DFT-r2SCAN predicts that Gd2O2(CN2) in P-3m1 has a net magnetic moment μ of 0.00 μ_B/atom.

r2SCAN+rVV10 predicts that molybdenum phosphide in P-6m2, no. 187 has a net magnetic moment μ of 0.00 μ_B/atom.

DFT-r2SCAN predicts that Cu4MnTe4 in I-42m has a net magnetic moment μ of 0.41 μ_B/atom.

r2SCAN+U gives β-ferric molybdate a net magnetic moment μ of 0.00 μ_B/atom.

DFT-r2SCAN gives CrMn3S6 in R-3, no. 148 a net magnetic moment μ of 1.50 μ_B/atom.

DFT-r2SCAN gives Fe2GeO5 in P-1 a net magnetic moment μ of 0.00 μ_B/atom.

DFT-r2SCAN predicts that ScO in Pmmn has a net magnetic moment μ of 0.00 μ_B/atom.

r2SCAN+rVV10 predicts that Sc3B4 in Immm, no. 71 has a net magnetic moment μ of 0.12 μ_B/atom.